Computed values

Q: What does B2GP-PLYP-D3(BJ)//ωB97X-D3(BJ) give for the gas-phase dissociative ionization e⁻ + SiCpMe3 → SiMe3 + Cp⁺ + 2 e⁻ (remark: not checked against measurements)?
A: The thermochemical onset at 0 K is 11.44 eV.

Q: What does PBE0-D3(BJ)//ωB97X-D3(BJ) give for the gas-phase dissociative electron attachment e⁻ + GeHMeCl → GeMeCl + H⁻ (remark: not checked against measurements)?
A: The thermochemical onset at 0 K is 1.26 eV.

Task: estimate the PBE0-D3(BJ)//ωB97X-D3(BJ) result for H atom elimination from GeH3I upon gas-phase electron capture to leave the GeH2I⁻ anion (remark: not checked against measurements).
Answer: thermochemical onset at 0 K 0.85 eV

Q: What does B2GP-PLYP-D3(BJ)//ωB97X-D3(BJ) give for the gas-phase dissociative ionization e⁻ + TaCl4I → TaCl4 + I⁺ + 2 e⁻ (remark: not checked against measurements; includes a large, rough spin-orbit shift)?
A: The thermochemical onset at 0 K is 12.67 eV.

Q: What does r²SCAN-D4//ωB97X-D3(BJ) give for the gas-phase reaction e + GeCl2(OH2) → GeCl(OH2) + Cl⁺ + 2e (remark: not checked against measurements)?
A: The thermochemical onset at 0 K is 17.24 eV.

Task: estimate the B2GP-PLYP-D3(BJ)//ωB97X-D3(BJ) result for the gas-phase electron-impact dissociative ionization e + CuCl2 → CuCl⁺ + Cl + 2e (remark: not checked against measurements; the double hybrid and the other functionals disagree).
Answer: thermochemical onset at 0 K 11.96 eV

Q: What does B2GP-PLYP-D3(BJ)//ωB97X-D3(BJ) give for the gas-phase dissociative ionization e⁻ + TaF4(OiPr) → TaF4 + OiPr⁺ (rearranged) + 2 e⁻ (remark: not checked against measurements)?
A: The thermochemical onset at 0 K is 10.51 eV.

Task: estimate the B2GP-PLYP-D3(BJ)//ωB97X-D3(BJ) result for the gas-phase dissociative ionization e⁻ + MnCp(OH) → Mn(OH) + Cp⁺ + 2 e⁻ (remark: not checked against measurements).
Answer: thermochemical onset at 0 K 11.48 eV

Task: estimate the B2GP-PLYP-D3(BJ)//ωB97X-D3(BJ) result for H⁻ production by DEA to gas-phase NHCl2 with NCl2 as the neutral fragment (remark: not checked against measurements).
Answer: thermochemical onset at 0 K 2.78 eV

Task: estimate the ωB97M-V//ωB97X-D3(BJ) result for ion-pair production in the gas phase (e + CH2FCN → CH2CN⁺ + F⁻ + e) (parent molecule: fluoroacetonitrile) (remark: not checked against measurements).
Answer: thermochemical onset at 0 K 11.08 eV

Q: What does PBE0-D3(BJ)//ωB97X-D3(BJ) give for the gas-phase dissociative electron attachment e⁻ + CF3CH=CF2 → CF2=CH⁻ + CF3 (parent molecule: 1,1,3,3,3-pentafluoropropene) (remark: not checked against measurements)?
A: The thermochemical onset at 0 K is 2.87 eV.

Q: What does CCSD(T)//ωB97X-D3(BJ) give for the gas-phase dissociative ionization e⁻ + BH3(thf) → BH3 + THF⁺ + 2 e⁻ (thf: tetrahydrofuran) (remark: not checked against measurements)?
A: The thermochemical onset at 0 K is 10.27 eV.

Q: What does PBE0-D3(BJ)//ωB97X-D3(BJ) give for the gas-phase DEA channel InCl3(CO) + e⁻ → InCl3⁻ + CO (remark: not checked against measurements)?
A: The thermochemical onset at 0 K is -2.09 eV.

Task: estimate the PBE0-D3(BJ)//ωB97X-D3(BJ) result for the gas-phase dissociative electron attachment e⁻ + Ta(NtBu) → Ta⁻ + NtBu (remark: not checked against measurements; an atom's spin-orbit lowering may be too small).
Answer: thermochemical onset at 0 K 5.54 eV

Q: What does ωB97M-V//ωB97X-D3(BJ) give for the gas-phase dissociative ionization e⁻ + HiPr-fmd → (CH3)2CHNCHNH⁺ (rearranged) + iPr + 2 e⁻ (parent molecule: N,N'-diisopropylformamidine)?
A: The thermochemical onset at 0 K is 9.21 eV.

Q: What does r²SCAN-D4//ωB97X-D3(BJ) give for the gas-phase dissociative electron attachment e⁻ + SiCl(OSiH3) → Si(OSiH3) + Cl⁻ (remark: not checked against measurements)?
A: The thermochemical onset at 0 K is 1.07 eV.